With r²SCAN+SOC, we obtain for a neutral Sb vacancy (site 3 of 3) in Ba2Rh3PdSb4 in P-4m2 (30-atom cell) a density of states N(E) averaged over approximately EF ± 0.4 eV of 0.544 states/eV per atom.
With GGA-PBEsol, we obtain for CGe2Si in R3m, rhombohedral a density of states N(E) averaged over approximately EF ± 0.4 eV of 0.195 states/eV per atom.